Relaxed structures from a DFT study of Al(C2H5)I adsorbed on Al/Cu-terminated θ-CuAl2(101)

They can include metastable forms and reference structures, such as a clean host or a free molecule. Learned potentials proposed many of the starting structures, and made any amorphous part.

A slab (Al49C2Cu24H5I), relaxed in rev-vdW-DF2 with the first 30 atoms held:
81
Lattice="12.0884 0 0 -3.0221 11.6434 0 0 0 25" pbc="T T F"
Al 3.979 2.763 6
Al 10.023 2.763 6
Al 0.957 6.644 6
Al 7.001 6.644 6
Al -2.065 10.525 6
Al 3.979 10.525 6
Cu 0 1.254 6.348
Cu 6.044 1.254 6.348
Cu 3.022 5.135 6.348
Cu 9.066 5.135 6.348
Cu 0 9.016 6.348
Cu 6.044 9.016 6.348
Al 0.957 3.626 6.696
Al 7.001 3.626 6.696
Al 3.979 7.507 6.696
Al 10.023 7.507 6.696
Al 0.957 11.388 6.696
Al 7.001 11.388 6.696
Al 2.065 1.235 7.896
Al 8.11 1.235 7.896
Al -0.957 5.116 7.896
Al 5.088 5.116 7.896
Al 2.065 8.997 7.896
Al 8.11 8.997 7.896
Cu 3.022 3.607 8.244
Cu 9.066 3.607 8.244
Cu 0 7.488 8.244
Cu 6.044 7.488 8.244
Cu 3.022 11.369 8.244
Cu 9.066 11.369 8.244
Al 5.076 2.084 8.59
Al 11.111 2.079 8.586
Al 2.036 5.953 8.577
Al 8.086 5.951 8.591
Al 5.064 9.847 8.585
Al -0.963 9.854 8.603
Al 0.97 3.552 9.739
Al 3.986 7.442 9.727
Al 10.011 7.456 9.727
Al 7.015 3.566 9.767
Al 7.014 11.329 9.757
Al 0.982 11.35 9.762
Cu 9.055 2.042 10.147
Cu 2.995 9.809 10.145
Cu 9.049 9.807 10.139
Cu 3.011 2.04 10.153
Cu -0.027 5.931 10.165
Cu 6.041 5.926 10.151
Al 0.97 0.489 10.504
Al 7.003 0.494 10.518
Al 4.02 4.354 10.503
Al 10.016 4.386 10.529
Al 0.951 8.259 10.47
Al 7.02 8.251 10.503
Al 5.055 2.001 11.645
Al 2.042 5.847 11.569
Al 5.058 9.762 11.604
Al 11.086 1.985 11.651
Al 8.097 5.891 11.678
Al -1.034 9.739 11.679
Cu 3.043 0.42 12.037
Cu 9.089 0.419 12.034
Cu 0.019 4.293 11.994
Cu 6.086 4.313 12.049
Cu 3.064 8.165 11.983
Cu 9.073 8.188 12.023
Al 1.652 2.506 12.344
Al 7.72 2.515 12.349
Al 4.709 6.392 12.336
Al -1.248 6.541 12.345
Al 1.616 10.228 12.317
Al 7.712 10.274 12.352
Al 2.363 8.328 14.233
I 0.163 6.994 14.932
H 5.394 8.845 14.977
H 4.552 10.395 15.12
C 4.715 9.427 15.621
C 3.398 8.683 15.875
H 3.581 7.718 16.379
H 2.746 9.259 16.556
H 5.256 9.635 16.558

A slab (Al49C2Cu24H5I), relaxed in rev-vdW-DF2 with the first 30 atoms held:
81
Lattice="12.0884 0 0 -3.0221 11.6434 0 0 0 25" pbc="T T F"
Al 3.979 2.763 6
Al 10.023 2.763 6
Al 0.957 6.644 6
Al 7.001 6.644 6
Al -2.065 10.525 6
Al 3.979 10.525 6
Cu 0 1.254 6.348
Cu 6.044 1.254 6.348
Cu 3.022 5.135 6.348
Cu 9.066 5.135 6.348
Cu 0 9.016 6.348
Cu 6.044 9.016 6.348
Al 0.957 3.626 6.696
Al 7.001 3.626 6.696
Al 3.979 7.507 6.696
Al 10.023 7.507 6.696
Al 0.957 11.388 6.696
Al 7.001 11.388 6.696
Al 2.065 1.235 7.896
Al 8.11 1.235 7.896
Al -0.957 5.116 7.896
Al 5.088 5.116 7.896
Al 2.065 8.997 7.896
Al 8.11 8.997 7.896
Cu 3.022 3.607 8.244
Cu 9.066 3.607 8.244
Cu 0 7.488 8.244
Cu 6.044 7.488 8.244
Cu 3.022 11.369 8.244
Cu 9.066 11.369 8.244
Al 5.075 2.084 8.59
Al 11.111 2.079 8.586
Al 2.036 5.953 8.577
Al 8.086 5.951 8.591
Al 5.064 9.847 8.585
Al -0.963 9.854 8.603
Al 0.97 3.552 9.739
Al 3.986 7.442 9.727
Al 10.011 7.456 9.727
Al 7.015 3.566 9.767
Al 7.014 11.329 9.757
Al 0.982 11.35 9.762
Cu 9.055 2.042 10.147
Cu 2.995 9.809 10.145
Cu 9.049 9.807 10.139
Cu 3.011 2.04 10.153
Cu -0.027 5.931 10.165
Cu 6.04 5.926 10.151
Al 0.97 0.489 10.504
Al 7.003 0.494 10.518
Al 4.02 4.354 10.503
Al 10.016 4.386 10.529
Al 0.951 8.259 10.47
Al 7.02 8.251 10.503
Al 5.055 2.001 11.645
Al 2.042 5.847 11.568
Al 5.057 9.762 11.604
Al 11.086 1.985 11.651
Al 8.097 5.89 11.678
Al -1.034 9.739 11.679
Cu 3.043 0.42 12.037
Cu 9.089 0.419 12.034
Cu 0.019 4.293 11.994
Cu 6.086 4.313 12.049
Cu 3.064 8.165 11.983
Cu 9.073 8.188 12.023
Al 1.652 2.506 12.344
Al 7.72 2.515 12.349
Al 4.709 6.392 12.336
Al -1.249 6.54 12.345
Al 1.616 10.228 12.317
Al 7.712 10.274 12.352
Al 2.363 8.327 14.232
I 0.163 6.993 14.931
H 5.396 8.833 14.975
H 4.56 10.387 15.116
C 4.719 9.419 15.618
C 3.4 8.68 15.874
H 3.579 7.715 16.38
H 2.75 9.26 16.553
H 5.262 9.626 16.555

A slab (Al49C2Cu24H5I), relaxed in rev-vdW-DF2 with the first 30 atoms held:
81
Lattice="12.0884 0 0 -3.0221 11.6434 0 0 0 25" pbc="T T F"
Al 3.979 2.763 6
Al 10.023 2.763 6
Al 0.957 6.644 6
Al 7.001 6.644 6
Al -2.065 10.525 6
Al 3.979 10.525 6
Cu 0 1.254 6.348
Cu 6.044 1.254 6.348
Cu 3.022 5.135 6.348
Cu 9.066 5.135 6.348
Cu 0 9.016 6.348
Cu 6.044 9.016 6.348
Al 0.957 3.626 6.696
Al 7.001 3.626 6.696
Al 3.979 7.507 6.696
Al 10.023 7.507 6.696
Al 0.957 11.388 6.696
Al 7.001 11.388 6.696
Al 2.065 1.235 7.896
Al 8.11 1.235 7.896
Al -0.957 5.116 7.896
Al 5.088 5.116 7.896
Al 2.065 8.997 7.896
Al 8.11 8.997 7.896
Cu 3.022 3.607 8.244
Cu 9.066 3.607 8.244
Cu 0 7.488 8.244
Cu 6.044 7.488 8.244
Cu 3.022 11.369 8.244
Cu 9.066 11.369 8.244
Al 5.073 2.086 8.602
Al 11.111 2.083 8.587
Al 2.047 5.959 8.597
Al 8.094 5.962 8.59
Al -0.98 9.846 8.59
Al 5.066 9.836 8.583
Al 7.001 11.33 9.74
Al 0.968 3.56 9.754
Al 7.024 3.579 9.766
Al 3.991 7.437 9.761
Al 10.025 7.459 9.753
Al 0.96 11.327 9.752
Cu 3.003 2.036 10.144
Cu 9.043 2.049 10.149
Cu 6.029 5.918 10.149
Cu 2.994 9.796 10.142
Cu -0.021 5.918 10.153
Cu 9.046 9.815 10.156
Al 0.966 0.494 10.505
Al 7.001 0.483 10.479
Al 3.986 4.366 10.504
Al 10.024 4.369 10.523
Al 0.957 8.246 10.506
Al 7.016 8.244 10.502
Al 11.096 1.995 11.625
Al 8.069 5.882 11.644
Al 5.037 9.743 11.595
Al 5.012 1.975 11.67
Al 2.023 5.871 11.656
Al -1.008 9.748 11.658
Cu 3.033 0.41 12.033
Cu 9.096 0.415 12.014
Cu 0.025 4.306 12.045
Cu 6.059 4.301 12.035
Cu 3.04 8.181 12.029
Cu 9.074 8.195 12.045
Al 1.677 2.512 12.342
Al 7.63 2.451 12.33
Al -1.355 6.432 12.331
Al 1.653 10.268 12.338
Al 7.696 10.266 12.343
Al 4.679 6.386 12.351
Al 9.102 1.117 14.301
H 5.26 9.714 14.861
H 3.767 10.665 14.911
I 10.51 3.161 15.047
C 4.678 10.417 15.481
C 8.511 0.024 15.834
H 4.358 9.865 16.379
H 6.392 11.403 16.412
H 7.928 0.7 16.485

A slab (Al49C2Cu24H5I), relaxed in rev-vdW-DF2 with the first 30 atoms held:
81
Lattice="12.0884 0 0 -3.0221 11.6434 0 0 0 25" pbc="T T F"
Al 3.979 2.763 6
Al 10.023 2.763 6
Al 0.957 6.644 6
Al 7.001 6.644 6
Al -2.065 10.525 6
Al 3.979 10.525 6
Cu 0 1.254 6.348
Cu 6.044 1.254 6.348
Cu 3.022 5.135 6.348
Cu 9.066 5.135 6.348
Cu 0 9.016 6.348
Cu 6.044 9.016 6.348
Al 0.957 3.626 6.696
Al 7.001 3.626 6.696
Al 3.979 7.507 6.696
Al 10.023 7.507 6.696
Al 0.957 11.388 6.696
Al 7.001 11.388 6.696
Al 2.065 1.235 7.896
Al 8.11 1.235 7.896
Al -0.957 5.116 7.896
Al 5.088 5.116 7.896
Al 2.065 8.997 7.896
Al 8.11 8.997 7.896
Cu 3.022 3.607 8.244
Cu 9.066 3.607 8.244
Cu 0 7.488 8.244
Cu 6.044 7.488 8.244
Cu 3.022 11.369 8.244
Cu 9.066 11.369 8.244
Al 5.082 2.093 8.603
Al 11.107 2.085 8.585
Al 2.044 5.96 8.586
Al 8.097 5.965 8.589
Al -0.98 9.832 8.592
Al 5.057 9.833 8.577
Al 3.992 7.433 9.738
Al 0.945 11.339 9.725
Al 7.008 11.323 9.723
Al 0.969 3.566 9.758
Al 7.026 3.589 9.763
Al 10.037 7.447 9.766
Cu 3.004 2.046 10.138
Cu 9.038 2.047 10.148
Cu -0.012 5.922 10.148
Cu 6.033 5.921 10.152
Cu 2.996 9.813 10.167
Cu 9.063 9.806 10.15
Al 0.975 0.488 10.501
Al 6.994 0.497 10.47
Al 3.992 4.371 10.504
Al 10.025 4.376 10.518
Al 7.042 8.235 10.502
Al 0.949 8.267 10.529
Al 11.101 1.998 11.605
Al 8.076 5.883 11.646
Al 5.065 9.728 11.57
Al 5.008 1.977 11.678
Al 2.02 5.866 11.65
Al -0.969 9.772 11.678
Cu 3.027 0.426 12.02
Cu 9.11 0.399 11.979
Cu 0.022 4.3 12.035
Cu 6.064 4.302 12.035
Cu 3.041 8.173 11.992
Cu 9.109 8.194 12.048
Al 7.655 2.464 12.319
Al -1.346 6.397 12.347
Al 4.675 6.388 12.344
Al 7.734 10.276 12.331
Al 1.775 10.427 12.342
Al 1.664 2.508 12.353
Al 8.397 0.577 14.225
I 3.169 10.863 14.91
H 10.26 1.503 15.65
H 7.677 10.632 15.682
C 9.451 0.786 15.879
C 7.013 11.115 16.419
H 8.813 1.267 16.641
H 6.223 10.39 16.669
H 7.608 11.279 17.331

A slab (Al49C2Cu24H5I), relaxed in rev-vdW-DF2 with the first 30 atoms held:
81
Lattice="12.0884 0 0 -3.0221 11.6434 0 0 0 25" pbc="T T F"
Al 3.979 2.763 6
Al 10.023 2.763 6
Al 0.957 6.644 6
Al 7.001 6.644 6
Al -2.065 10.525 6
Al 3.979 10.525 6
Cu 0 1.254 6.348
Cu 6.044 1.254 6.348
Cu 3.022 5.135 6.348
Cu 9.066 5.135 6.348
Cu 0 9.016 6.348
Cu 6.044 9.016 6.348
Al 0.957 3.626 6.696
Al 7.001 3.626 6.696
Al 3.979 7.507 6.696
Al 10.023 7.507 6.696
Al 0.957 11.388 6.696
Al 7.001 11.388 6.696
Al 2.065 1.235 7.896
Al 8.11 1.235 7.896
Al -0.957 5.116 7.896
Al 5.088 5.116 7.896
Al 2.065 8.997 7.896
Al 8.11 8.997 7.896
Cu 3.022 3.607 8.244
Cu 9.066 3.607 8.244
Cu 0 7.488 8.244
Cu 6.044 7.488 8.244
Cu 3.022 11.369 8.244
Cu 9.066 11.369 8.244
Al 5.064 2.07 8.591
Al 11.103 2.072 8.578
Al 2.042 5.966 8.585
Al 8.104 5.973 8.603
Al -0.969 9.847 8.59
Al 5.067 9.842 8.586
Al 0.964 3.562 9.728
Al 6.989 3.575 9.727
Al 7.014 11.315 9.739
Al 3.991 7.447 9.757
Al 10.048 7.469 9.762
Al 0.97 11.329 9.767
Cu -0.027 5.928 10.145
Cu 6.027 5.926 10.139
Cu 3.01 9.804 10.147
Cu 3.018 2.045 10.151
Cu 9.039 2.05 10.165
Cu 9.055 9.803 10.152
Al 0.998 0.473 10.503
Al 6.994 0.505 10.529
Al 3.998 4.37 10.503
Al 10.017 4.377 10.47
Al 0.959 8.256 10.518
Al 7.014 8.251 10.504
Al 11.108 1.967 11.569
Al 2.035 5.881 11.605
Al -0.99 9.763 11.645
Al 5.075 2.01 11.678
Al 8.032 5.858 11.679
Al 5.042 9.747 11.651
Cu 3.064 0.432 12.049
Cu 9.085 0.412 11.994
Cu 0.042 4.284 11.985
Cu 6.051 4.307 12.023
Cu 3.045 8.182 12.034
Cu 9.087 8.183 12.036
Al 1.687 2.512 12.337
Al 7.817 2.66 12.345
Al -1.406 6.348 12.316
Al 1.676 10.278 12.349
Al 7.696 10.269 12.344
Al 4.69 6.393 12.352
Al -0.664 4.453 14.233
I 9.23 3.109 14.931
H 2.356 5.022 14.98
H 1.486 6.557 15.122
C 1.667 5.592 15.623
C 0.363 4.824 15.877
H 0.563 3.863 16.382
H -0.3 5.389 16.557
H 2.204 5.81 16.56
